First-principles data

We ran r2SCAN ΔSCF on r2SCAN+rVV10 geometries on a C atom (in a molecule with no bond to the surface; bonded to 3 H and Si; one of 3 alike) of intact adsorbed SiMe3(NMe2) on amorphous SiO2 with 4.1 OH per nm² (coverage 0.69 per nm²) (remark: not checked against measurements; one small patch, and a learned potential made the glass; the surface is metastable, as it has a lower form) and found that its binding-energy offset of the C 1s XPS peak from that of C bonded to 3 H and one Si in gas-phase N-(trimethylsilyl)dimethylamine is -0.27 eV, its initial-state C 1s CLS (ref.: C bonded to 3 H and Si in gas-phase DMATMS) is 0.44 eV and its C 1s XPS shift, final-state part (ref. C bonded to 3 H and 1 Si in SiMe3(NMe2) gas) is -0.71 eV.